Computed values

r2SCAN+rVV10 run on BaBiSe3 (C2/m) (remark: elastically unstable) finished: elastic constant C44 = 13.1 GPa, elastic constant C55 = 9.9 GPa, elastic constant C66 = 1.1 GPa, elastic constant C15 = -3.8 GPa, elastic constant C25 = 1.8 GPa, elastic constant C35 = 5.0 GPa
r²SCAN run on Fe2Ni5Ga (Fmmm) finished: elastic constant C44 = 128 GPa, elastic constant C55 = 50.5 GPa, elastic constant C66 = 113 GPa
r2SCAN+U run on CaFeF5 (C2/c) finished: elastic constant C11 = 185 GPa, elastic constant C12 = 21.5 GPa, elastic constant C13 = 60.4 GPa, elastic constant C22 = 143 GPa, elastic constant C23 = 51.7 GPa, elastic constant C33 = 122 GPa
r²SCAN run on poitevinite (CuSO4·H2O) finished: elastic constant C44 = 24.1 GPa, elastic constant C55 = 25.4 GPa, elastic constant C66 = 25.9 GPa, elastic constant C14 = -7.6 GPa, elastic constant C15 = 3.9 GPa, elastic constant C16 = -6.1 GPa
r2SCAN+rVV10 run on Pb2Te3 (C2/c) finished: elastic constant C46 = -1.4 GPa
r²SCAN run on La5Pd2Bi (I4/mcm) finished: elastic constant C11 = 61.5 GPa, elastic constant C12 = 49.4 GPa, elastic constant C13 = 40.8 GPa, elastic constant C33 = 65.6 GPa, elastic constant C44 = 13.3 GPa, elastic constant C66 = 11.8 GPa
r2SCAN+U run on FePtSbO6 (P-31c) finished: elastic constant C11 = 370 GPa, elastic constant C12 = 154 GPa, elastic constant C13 = 136 GPa, elastic constant C33 = 212 GPa, elastic constant C44 = 104 GPa, elastic constant C15 = -22.7 GPa
r²SCAN run on Mn2Co4GaSi (R-3m) finished: elastic constant C11 = 406 GPa, elastic constant C12 = 139 GPa, elastic constant C13 = 108 GPa, elastic constant C33 = 437 GPa, elastic constant C44 = 104 GPa, elastic constant C14 = -43.6 GPa